DFT results

binary-encounter-Bethe (BEB) theory on Hartree-Fock orbitals with an ωB97M-V threshold run on gaseous SeH(SH), name: hydrido(sulfanyl)selenium (remark: not checked against measurements) finished: total electron-impact ionization cross section at 10 eV = 0.0976 Å², total electron-impact ionization cross section at 12 eV = 0.794 Å², total electron-impact ionization cross section at 15 eV = 2.11 Å², total electron-impact ionization cross section at 20 eV = 4.31 Å², total electron-impact ionization cross section at 30 eV = 6.88 Å², total electron-impact ionization cross section at 50 eV = 8.54 Å²
binary-encounter-Bethe (BEB) theory on Hartree-Fock orbitals with an ωB97M-V threshold run on gaseous Cp, name: cyclopentadienyl radical (remark: not checked against measurements) finished: total electron-impact ionization cross section at 10 eV = 0.298 Å², total electron-impact ionization cross section at 12 eV = 0.840 Å², total electron-impact ionization cross section at 15 eV = 1.75 Å², total electron-impact ionization cross section at 20 eV = 3.88 Å², total electron-impact ionization cross section at 30 eV = 7.24 Å², total electron-impact ionization cross section at 50 eV = 10.1 Å²
binary-encounter-Bethe (BEB) theory on Hartree-Fock orbitals with an ωB97M-V threshold run on gaseous SnMe3(OAc), name: (acetato)trimethyltin (remark: not checked against measurements) finished: total electron-impact ionization cross section at 10 eV = 0.0403 Å², total electron-impact ionization cross section at 12 eV = 0.480 Å², total electron-impact ionization cross section at 15 eV = 1.74 Å², total electron-impact ionization cross section at 20 eV = 5.92 Å², total electron-impact ionization cross section at 30 eV = 12.3 Å², total electron-impact ionization cross section at 50 eV = 17.8 Å²
binary-encounter-Bethe (BEB) theory on Hartree-Fock orbitals with an ωB97M-V threshold run on gaseous MoSF, name: fluorosulfidomolybdenum (remark: not checked against measurements; Hartree-Fock's electronic state may differ from DFT's) finished: total electron-impact ionization cross section at 10 eV = 0.144 Å², total electron-impact ionization cross section at 12 eV = 0.520 Å², total electron-impact ionization cross section at 15 eV = 1.76 Å², total electron-impact ionization cross section at 20 eV = 3.73 Å², total electron-impact ionization cross section at 30 eV = 6.35 Å², total electron-impact ionization cross section at 50 eV = 8.36 Å²
binary-encounter-Bethe (BEB) theory on Hartree-Fock orbitals with an ωB97M-V threshold run on gaseous TeOF, name: fluorooxotellurium (remark: not checked against measurements) finished: total electron-impact ionization cross section at 10 eV = 0.0394 Å², total electron-impact ionization cross section at 12 eV = 0.318 Å², total electron-impact ionization cross section at 15 eV = 0.835 Å², total electron-impact ionization cross section at 20 eV = 1.95 Å², total electron-impact ionization cross section at 30 eV = 3.85 Å², total electron-impact ionization cross section at 50 eV = 5.56 Å²
binary-encounter-Bethe (BEB) theory on Hartree-Fock orbitals with an ωB97M-V threshold run on gaseous RuS2, name: ruthenium disulfide (remark: not checked against measurements; its ionization threshold is unsure; Hartree-Fock's electronic state may differ from DFT's; a ground state's spin is unsure) finished: total electron-impact ionization cross section at 10 eV = 0.148 Å², total electron-impact ionization cross section at 12 eV = 1.07 Å², total electron-impact ionization cross section at 15 eV = 2.80 Å², total electron-impact ionization cross section at 20 eV = 5.56 Å², total electron-impact ionization cross section at 30 eV = 8.94 Å², total electron-impact ionization cross section at 50 eV = 11.3 Å²
binary-encounter-Bethe (BEB) theory on Hartree-Fock orbitals with an ωB97M-V threshold run on gaseous AuH, name: gold monohydride (remark: not checked against measurements; Hartree-Fock's electronic state may differ from DFT's) finished: total electron-impact ionization cross section at 10 eV = 0.00901 Å², total electron-impact ionization cross section at 12 eV = 0.301 Å², total electron-impact ionization cross section at 15 eV = 1.09 Å², total electron-impact ionization cross section at 20 eV = 2.63 Å², total electron-impact ionization cross section at 30 eV = 4.58 Å², total electron-impact ionization cross section at 50 eV = 6.05 Å²
binary-encounter-Bethe (BEB) theory on Hartree-Fock orbitals with an ωB97M-V threshold run on gaseous Ta(NtBu)F3, name: (tert-butylimido)trifluorotantalum (remark: not checked against measurements; Hartree-Fock's electronic state may differ from DFT's) finished: total electron-impact ionization cross section at 10 eV = 0.0637 Å², total electron-impact ionization cross section at 12 eV = 0.544 Å², total electron-impact ionization cross section at 15 eV = 1.52 Å², total electron-impact ionization cross section at 20 eV = 4.68 Å², total electron-impact ionization cross section at 30 eV = 10.6 Å², total electron-impact ionization cross section at 50 eV = 16.1 Å²
binary-encounter-Bethe (BEB) theory on Hartree-Fock orbitals with an ωB97M-V threshold run on gaseous Ru(OH)4, name: tetrahydroxoruthenium (remark: not checked against measurements; Hartree-Fock's electronic state may differ from DFT's) finished: total electron-impact ionization cross section at 10 eV = 0.0575 Å², total electron-impact ionization cross section at 12 eV = 0.242 Å², total electron-impact ionization cross section at 15 eV = 0.792 Å², total electron-impact ionization cross section at 20 eV = 2.73 Å², total electron-impact ionization cross section at 30 eV = 6.29 Å², total electron-impact ionization cross section at 50 eV = 9.73 Å²
binary-encounter-Bethe (BEB) theory on Hartree-Fock orbitals with an ωB97M-V threshold run on gaseous AlF(NH2)2, name: diamidofluoroaluminium (remark: not checked against measurements) finished: total electron-impact ionization cross section at 10 eV = 0.0226 Å², total electron-impact ionization cross section at 12 eV = 0.328 Å², total electron-impact ionization cross section at 15 eV = 0.963 Å², total electron-impact ionization cross section at 20 eV = 2.49 Å², total electron-impact ionization cross section at 30 eV = 5.10 Å², total electron-impact ionization cross section at 50 eV = 7.52 Å²
binary-encounter-Bethe (BEB) theory on Hartree-Fock orbitals with an ωB97M-V threshold run on gaseous RuI2(CO)4, name: tetracarbonyldiiodoruthenium (remark: not checked against measurements; Hartree-Fock's electronic state may differ from DFT's) finished: total electron-impact ionization cross section at 10 eV = 0.759 Å², total electron-impact ionization cross section at 12 eV = 2.81 Å², total electron-impact ionization cross section at 15 eV = 6.01 Å², total electron-impact ionization cross section at 20 eV = 10.3 Å², total electron-impact ionization cross section at 30 eV = 17.3 Å², total electron-impact ionization cross section at 50 eV = 22.8 Å²
binary-encounter-Bethe (BEB) theory on Hartree-Fock orbitals with an ωB97M-V threshold run on gaseous Zn(OtBu)2, name: bis(tert-butoxo)zinc (remark: not checked against measurements) finished: total electron-impact ionization cross section at 10 eV = 0.134 Å², total electron-impact ionization cross section at 12 eV = 0.644 Å², total electron-impact ionization cross section at 15 eV = 2.31 Å², total electron-impact ionization cross section at 20 eV = 7.62 Å², total electron-impact ionization cross section at 30 eV = 16.1 Å², total electron-impact ionization cross section at 50 eV = 23.8 Å²
binary-encounter-Bethe (BEB) theory on Hartree-Fock orbitals with an ωB97M-V threshold run on gaseous InCl(NMe2), name: chloro(dimethylamido)indium (remark: not checked against measurements) finished: total electron-impact ionization cross section at 10 eV = 0.430 Å², total electron-impact ionization cross section at 12 eV = 1.21 Å², total electron-impact ionization cross section at 15 eV = 3.00 Å², total electron-impact ionization cross section at 20 eV = 6.15 Å², total electron-impact ionization cross section at 30 eV = 10.5 Å², total electron-impact ionization cross section at 50 eV = 14.2 Å²
binary-encounter-Bethe (BEB) theory on Hartree-Fock orbitals with an ωB97M-V threshold run on gaseous ZnMe(iPr), name: isopropyl(methyl)zinc (remark: not checked against measurements) finished: total electron-impact ionization cross section at 10 eV = 0.252 Å², total electron-impact ionization cross section at 12 eV = 0.696 Å², total electron-impact ionization cross section at 15 eV = 2.00 Å², total electron-impact ionization cross section at 20 eV = 5.16 Å², total electron-impact ionization cross section at 30 eV = 9.66 Å², total electron-impact ionization cross section at 50 eV = 13.4 Å²
binary-encounter-Bethe (BEB) theory on Hartree-Fock orbitals with an ωB97M-V threshold run on gaseous [LiH]2, name: lithium hydride dimer (remark: not checked against measurements) finished: total electron-impact ionization cross section at 10 eV = 0.579 Å², total electron-impact ionization cross section at 12 eV = 1.60 Å², total electron-impact ionization cross section at 15 eV = 2.90 Å², total electron-impact ionization cross section at 20 eV = 4.27 Å², total electron-impact ionization cross section at 30 eV = 5.38 Å², total electron-impact ionization cross section at 50 eV = 5.54 Å²
binary-encounter-Bethe (BEB) theory on Hartree-Fock orbitals with an ωB97M-V threshold run on gaseous Al(tBu)3, name: tris(tert-butyl)aluminium (remark: not checked against measurements) finished: total electron-impact ionization cross section at 10 eV = 0.788 Å², total electron-impact ionization cross section at 12 eV = 1.65 Å², total electron-impact ionization cross section at 15 eV = 4.60 Å², total electron-impact ionization cross section at 20 eV = 12.4 Å², total electron-impact ionization cross section at 30 eV = 24.1 Å², total electron-impact ionization cross section at 50 eV = 33.7 Å²
binary-encounter-Bethe (BEB) theory on Hartree-Fock orbitals with an ωB97M-V threshold run on gaseous RuCl4, name: ruthenium tetrachloride (remark: not checked against measurements; Hartree-Fock's electronic state may differ from DFT's; a ground state's spin is unsure) finished: total electron-impact ionization cross section at 10 eV = 0.0221 Å², total electron-impact ionization cross section at 12 eV = 0.489 Å², total electron-impact ionization cross section at 15 eV = 1.77 Å², total electron-impact ionization cross section at 20 eV = 5.55 Å², total electron-impact ionization cross section at 30 eV = 10.8 Å², total electron-impact ionization cross section at 50 eV = 15.1 Å²
binary-encounter-Bethe (BEB) theory on Hartree-Fock orbitals with an ωB97M-V threshold run on gaseous AsHMe, name: hydrido(methyl)arsenic (remark: not checked against measurements) finished: total electron-impact ionization cross section at 10 eV = 0.225 Å², total electron-impact ionization cross section at 12 eV = 0.795 Å², total electron-impact ionization cross section at 15 eV = 1.84 Å², total electron-impact ionization cross section at 20 eV = 3.63 Å², total electron-impact ionization cross section at 30 eV = 5.95 Å², total electron-impact ionization cross section at 50 eV = 7.47 Å²
binary-encounter-Bethe (BEB) theory on Hartree-Fock orbitals with an ωB97M-V threshold run on gaseous Mo(NtBu)H2, name: (tert-butylimido)dihydridomolybdenum (remark: not checked against measurements; Hartree-Fock's electronic state may differ from DFT's) finished: total electron-impact ionization cross section at 10 eV = 0.236 Å², total electron-impact ionization cross section at 12 eV = 0.784 Å², total electron-impact ionization cross section at 15 eV = 2.49 Å², total electron-impact ionization cross section at 20 eV = 6.40 Å², total electron-impact ionization cross section at 30 eV = 12.0 Å², total electron-impact ionization cross section at 50 eV = 16.5 Å²
binary-encounter-Bethe (BEB) theory on Hartree-Fock orbitals with an ωB97M-V threshold run on gaseous GeH3(OtBu), name: (tert-butoxy)germane (remark: not checked against measurements) finished: total electron-impact ionization cross section at 10 eV = 0.0412 Å², total electron-impact ionization cross section at 12 eV = 0.297 Å², total electron-impact ionization cross section at 15 eV = 1.48 Å², total electron-impact ionization cross section at 20 eV = 4.99 Å², total electron-impact ionization cross section at 30 eV = 10.4 Å², total electron-impact ionization cross section at 50 eV = 15.0 Å²
binary-encounter-Bethe (BEB) theory on Hartree-Fock orbitals with an ωB97M-V threshold run on gaseous FeI(CO)2, name: dicarbonyliodoiron (remark: not checked against measurements; Hartree-Fock's electronic state may differ from DFT's) finished: total electron-impact ionization cross section at 10 eV = 0.301 Å², total electron-impact ionization cross section at 12 eV = 1.50 Å², total electron-impact ionization cross section at 15 eV = 3.27 Å², total electron-impact ionization cross section at 20 eV = 5.64 Å², total electron-impact ionization cross section at 30 eV = 9.34 Å², total electron-impact ionization cross section at 50 eV = 12.3 Å²
binary-encounter-Bethe (BEB) theory on Hartree-Fock orbitals with an ωB97M-V threshold run on gaseous LaOF, name: fluorooxolanthanum (remark: not checked against measurements; Hartree-Fock's electronic state may differ from DFT's) finished: total electron-impact ionization cross section at 10 eV = 0.144 Å², total electron-impact ionization cross section at 12 eV = 0.701 Å², total electron-impact ionization cross section at 15 eV = 1.61 Å², total electron-impact ionization cross section at 20 eV = 3.18 Å², total electron-impact ionization cross section at 30 eV = 5.24 Å², total electron-impact ionization cross section at 50 eV = 7.35 Å²
binary-encounter-Bethe (BEB) theory on Hartree-Fock orbitals with an ωB97M-V threshold run on gaseous NiCl2(PH3), name: dichloro(phosphine)nickel (remark: not checked against measurements; its ionization threshold is unsure; Hartree-Fock's electronic state may differ from DFT's) finished: total electron-impact ionization cross section at 10 eV = 0.0106 Å², total electron-impact ionization cross section at 12 eV = 0.265 Å², total electron-impact ionization cross section at 15 eV = 1.92 Å², total electron-impact ionization cross section at 20 eV = 5.01 Å², total electron-impact ionization cross section at 30 eV = 9.23 Å², total electron-impact ionization cross section at 50 eV = 12.7 Å²
binary-encounter-Bethe (BEB) theory on Hartree-Fock orbitals with an ωB97M-V threshold run on gaseous MoH2, name: molybdenum dihydride (remark: not checked against measurements; Hartree-Fock's electronic state may differ from DFT's) finished: total electron-impact ionization cross section at 10 eV = 0.223 Å², total electron-impact ionization cross section at 12 eV = 0.786 Å², total electron-impact ionization cross section at 15 eV = 2.14 Å², total electron-impact ionization cross section at 20 eV = 3.85 Å², total electron-impact ionization cross section at 30 eV = 5.67 Å², total electron-impact ionization cross section at 50 eV = 6.69 Å²
binary-encounter-Bethe (BEB) theory on Hartree-Fock orbitals with an ωB97M-V threshold run on gaseous Te(NH2), name: amidotellurium (remark: not checked against measurements) finished: total electron-impact ionization cross section at 10 eV = 0.677 Å², total electron-impact ionization cross section at 12 eV = 1.57 Å², total electron-impact ionization cross section at 15 eV = 2.85 Å², total electron-impact ionization cross section at 20 eV = 4.58 Å², total electron-impact ionization cross section at 30 eV = 6.68 Å², total electron-impact ionization cross section at 50 eV = 7.94 Å²
binary-encounter-Bethe (BEB) theory on Hartree-Fock orbitals with an ωB97M-V threshold run on gaseous SiF(NH2), name: amidofluorosilicon (remark: not checked against measurements) finished: total electron-impact ionization cross section at 10 eV = 0.0333 Å², total electron-impact ionization cross section at 12 eV = 0.394 Å², total electron-impact ionization cross section at 15 eV = 1.11 Å², total electron-impact ionization cross section at 20 eV = 2.23 Å², total electron-impact ionization cross section at 30 eV = 4.16 Å², total electron-impact ionization cross section at 50 eV = 5.81 Å²
binary-encounter-Bethe (BEB) theory on Hartree-Fock orbitals with an ωB97M-V threshold run on gaseous SnF(NH2)2, name: diamidofluorotin (remark: not checked against measurements) finished: total electron-impact ionization cross section at 10 eV = 0.165 Å², total electron-impact ionization cross section at 12 eV = 0.492 Å², total electron-impact ionization cross section at 15 eV = 1.29 Å², total electron-impact ionization cross section at 20 eV = 3.09 Å², total electron-impact ionization cross section at 30 eV = 5.99 Å², total electron-impact ionization cross section at 50 eV = 8.53 Å²
binary-encounter-Bethe (BEB) theory on Hartree-Fock orbitals with an ωB97M-V threshold run on gaseous SeOCl, name: chlorooxoselenium (remark: not checked against measurements) finished: total electron-impact ionization cross section at 10 eV = 0.0206 Å², total electron-impact ionization cross section at 12 eV = 0.210 Å², total electron-impact ionization cross section at 15 eV = 0.931 Å², total electron-impact ionization cross section at 20 eV = 2.62 Å², total electron-impact ionization cross section at 30 eV = 5.07 Å², total electron-impact ionization cross section at 50 eV = 7.15 Å²
binary-encounter-Bethe (BEB) theory on Hartree-Fock orbitals with an ωB97M-V threshold run on gaseous CoCl2(PH3), name: dichloro(phosphine)cobalt (remark: not checked against measurements; Hartree-Fock's electronic state may differ from DFT's) finished: total electron-impact ionization cross section at 10 eV = 0.0260 Å², total electron-impact ionization cross section at 12 eV = 0.305 Å², total electron-impact ionization cross section at 15 eV = 2.01 Å², total electron-impact ionization cross section at 20 eV = 5.08 Å², total electron-impact ionization cross section at 30 eV = 9.21 Å², total electron-impact ionization cross section at 50 eV = 12.6 Å²
binary-encounter-Bethe (BEB) theory on Hartree-Fock orbitals with an ωB97M-V threshold run on gaseous Ga(OEt)3, name: triethoxogallium (remark: not checked against measurements) finished: total electron-impact ionization cross section at 10 eV = 0.00533 Å², total electron-impact ionization cross section at 12 eV = 0.394 Å², total electron-impact ionization cross section at 15 eV = 1.90 Å², total electron-impact ionization cross section at 20 eV = 6.36 Å², total electron-impact ionization cross section at 30 eV = 13.7 Å², total electron-impact ionization cross section at 50 eV = 20.6 Å²
binary-encounter-Bethe (BEB) theory on Hartree-Fock orbitals with an ωB97M-V threshold run on gaseous AlBr3(NHMe2), name: tribromo(dimethylamine)aluminium (remark: not checked against measurements) finished: total electron-impact ionization cross section at 10 eV = 0.00642 Å², total electron-impact ionization cross section at 12 eV = 0.910 Å², total electron-impact ionization cross section at 15 eV = 3.98 Å², total electron-impact ionization cross section at 20 eV = 9.16 Å², total electron-impact ionization cross section at 30 eV = 16.0 Å², total electron-impact ionization cross section at 50 eV = 21.0 Å²
binary-encounter-Bethe (BEB) theory on Hartree-Fock orbitals with an ωB97M-V threshold run on gaseous SiMe(SiH3), name: methyl(silyl)silicon (remark: not checked against measurements) finished: total electron-impact ionization cross section at 10 eV = 0.630 Å², total electron-impact ionization cross section at 12 eV = 1.40 Å², total electron-impact ionization cross section at 15 eV = 2.92 Å², total electron-impact ionization cross section at 20 eV = 5.72 Å², total electron-impact ionization cross section at 30 eV = 9.29 Å², total electron-impact ionization cross section at 50 eV = 11.4 Å²